Computed values

Calculations on Sr₂PdSiC₆ (space group R3m, No. 160) with DFT-PBEsol yield an atomic volume of 14.6 Å³/atom.
With DFT-r2SCAN, we obtain for LiCa₃NbN₄ (space group I4₁/a, No. 88) an atomic volume of 16.6 Å³/atom.